Computed values

When TaTiNbW4Cr (space group R-3m) (R-3m order with 100% unlike pairs) is calculated with GGA-PBEsol, the density of states within about 0.4 eV of the Fermi level is 0.855 states/eV per atom, the shear modulus (Hill average) is 83.58 GPa, the Young's modulus (Hill average) is 225.4 GPa, the highest zone-centre vibration of the computed cell is 287.6 cm⁻¹, the energy relative to the R3m order is -0.411 meV/atom and the Poisson's ratio (Hill average) is 0.348. We ran HSE06 hybrid DFT on NbW3Ni4Ge4 (space group Pm, #6) ((001) in-plane biaxial strain of -0.75%) and found that its density of states within about 0.4 eV of the Fermi level is 0.296 states/eV per atom, its energy relative to the unstrained cell is 1.636 meV/atom and its mean in-plane stress, positive in tension is -2.626 GPa. When Ag3Te6BrCl2 (space group P1, #1) is calculated with DFT-LDA, the density of states within about 0.4 eV of the Fermi level is 0.260 states/eV per atom. We ran LDA (VWN) on IrMn (space group P4/mmm) (+0.5% biaxial strain in the (001) plane) and found that its density of states within about 0.4 eV of the Fermi level is 1.014 states/eV per atom and its largest spin moment on one atom is 1.817 μB. When Ni3Sn2Bi (space group Cmcm, #63) is calculated with r2SCAN meta-GGA, the density of states within about 0.4 eV of the Fermi level is 0.487 states/eV per atom. We ran MS2 on Ge3Sn8C (space group P3m1) (+1.5% biaxial strain in the (0001) plane) and found that its density of states within about 0.4 eV of the Fermi level is 0.163 states/eV per atom. When HfZr2PdNi3Sb4 (space group Pm, #6) ((001) in-plane biaxial strain of +1.6%) is calculated with GGA-PBEsol, the density of states within about 0.4 eV of the Fermi level is 0.498 states/eV per atom, the energy relative to the unstrained cell is 4.765 meV/atom and the mean in-plane stress, positive in tension is 2.507 GPa. When Fe4Co3PdB4 (space group Amm2, #38) is calculated with GGA-PBEsol, the density of states within about 0.4 eV of the Fermi level is 0.900 states/eV per atom, the spin polarisation near the Fermi level is -31.84 % and the largest spin moment on one atom is 1.877 μB. When Te3As4 (space group R-3m, #166) is calculated with HSE06+D3(BJ) (remark: doubtful: the k-mesh, or the interpolation on it, may be too coarse), the density of states within about 0.4 eV of the Fermi level is 0.166 states/eV per atom. When Ti5S4Se6 (space group C2/m, #12) (ordered C2/m structure with 53% unlike-atom pairs) is calculated with vdW-DF-C09, the density of states within about 0.4 eV of the Fermi level is 0.317 states/eV per atom. When Ni5AgCu4Bi2 (space group Cm, #8) (lattice parameters set to Ni5AgCu4Sn2 values) is calculated with GGA-PBEsol, the density of states within about 0.4 eV of the Fermi level is 0.542 states/eV per atom. We ran TM on Pt3O8 (space group R-3, #148) ((0001) in-plane biaxial strain of +2%) and found that its density of states within about 0.4 eV of the Fermi level is 0.666 states/eV per atom, its energy relative to the unstrained cell is 6.416 meV/atom and its mean in-plane stress, positive in tension is 5.001 GPa. We ran GGA-PBEsol on MnCo2Ni9 (space group I4/mmm, #139) (ordered I4/mmm structure with 56% unlike-atom pairs) and found that its density of states within about 0.4 eV of the Fermi level is 1.243 states/eV per atom, its spin polarisation near the Fermi level is -56.01 %, its largest spin moment on one atom is 3.187 μB and its energy relative to the P4/mmm order is 0.230 meV/atom. When RuCo2Ni2Si10 (space group R3m, #160) (under 12 GPa) is calculated with r2SCAN meta-GGA, the density of states within about 0.4 eV of the Fermi level is 0.234 states/eV per atom. We ran HSE06 hybrid DFT on Zr3Bi2Sb (space group Cmcm, #63) (-1.5% uniaxial deformation along [010]) and found that its density of states within about 0.4 eV of the Fermi level is 0.462 states/eV per atom, its energy relative to the unstrained cell is 3.016 meV/atom and its uniaxial stress, positive in tension is -2.813 GPa. We ran revTPSS on Zr2PtNiSi4 (space group Pm, #6) and found that its density of states within about 0.4 eV of the Fermi level is 0.510 states/eV per atom. When Ag6AsPTe8 (space group Pm, #6) is calculated with r2SCAN meta-GGA, the density of states within about 0.4 eV of the Fermi level is 0.210 states/eV per atom. When Mo6Al7 (space group R-3m, #166) (-2% uniaxial deformation along [0001]) is calculated with r2SCAN+D3(BJ), the density of states within about 0.4 eV of the Fermi level is 0.511 states/eV per atom, the energy relative to the unstrained cell is 6.688 meV/atom and the uniaxial stress, positive in tension is -7.351 GPa. When Cu4NiSi2S7 (space group C2) (at 3 GPa) is calculated with r2SCAN meta-GGA, the density of states within about 0.4 eV of the Fermi level is 0.312 states/eV per atom, the spin polarisation near the Fermi level is -17.97 % and the largest spin moment on one atom is 1.175 μB. We ran r2SCAN meta-GGA on C4N5S3 (space group P-1) (+2% biaxial strain in the (100) plane, other dimensions held) and found that its density of states within about 0.4 eV of the Fermi level is 0.185 states/eV per atom. We ran r2SCAN meta-GGA on Ti4SnSe6Te4 (space group P3m1, #156) and found that its density of states within about 0.4 eV of the Fermi level is 0.433 states/eV per atom. We ran r2SCAN meta-GGA on Zn2V3MnO8 (space group R-3m, #166) ((0001) in-plane biaxial strain of -0.75%) and found that its density of states within about 0.4 eV of the Fermi level is 0.423 states/eV per atom, its spin polarisation near the Fermi level is 99.51 % and its largest spin moment on one atom is 3.821 μB. When V2SSe3 (space group Pmn2_1, #31) is calculated with r2SCAN+rVV10 (remark: doubtful: the average over energy may be far from the value at the Fermi level itself, and can even change the other way), the density of states within about 0.4 eV of the Fermi level is 0.495 states/eV per atom. We ran r2SCAN meta-GGA on Pt2CoRu5Al8 (space group I4/mmm) and found that its density of states within about 0.4 eV of the Fermi level is 0.449 states/eV per atom.